Calculated properties

With MACE-MPA-0 (machine-learned potential), we obtain for YTi2Rh3 (P4/mmm) an energy of formation of -0.77 eV/atom.
With GGA-PBEsol, we obtain for LaY4Bi4Sb (Immm) an energy of formation of -1.02 eV/atom.